Simulation summary

Formula  Space group  Case  Method  E_surf [J m⁻²]
CuSc2Zr  P4/mmm, no. 123  (110)-oriented surface, CuSc2Zr termination above CuSc2Zr  r2SCAN  1.35